DFT results

1. Ga1 Na1 P1 Rh2 in I4mm: PBEsol, quasi-harmonic to first order αL (directional mean, 300 K, PBEsol) 10.7 ppm/°C, average linear thermal expansion coefficient from 300 to 1000 K calculated with PBEsol 11.5 ppm/°C, mode-averaged Grüneisen parameter at 300 K calculated with the PBEsol functional 1.43, (1/a)(da/dT) at 300 K from PBEsol 9.3 ppm/°C, axial thermal expansivity in the b direction at 300 K from DFT-PBEsol 9.3 ppm/°C, PBEsol linear thermal expansion coefficient along the c axis at 300 K 13.6 ppm/°C